DFT results

r²SCAN+rVV10 predicts that CaAu2Si2 (I4/mmm) has a formation energy per atom of -0.51 eV atom⁻¹.
r2SCAN meta-GGA gives Al5Si3 (Pmma) a formation energy per atom of 0.06 eV atom⁻¹.